Calculated properties

Compound, Space group, System, Method, Total energy per atom referenced to zero strain [meV atom⁻¹], Uniaxial stress (tension positive) [GPa]
epsilon-FeSi, "P2₁3, cubic", +3% axial strain along [110] at fixed cross-section, r2SCAN meta-GGA, 12.98, 12.67
PdSn₄, "Ccce, orthorhombic", +3% axial strain along [100] at fixed cross-section, vdW-DF-C09, 7.727, 3.109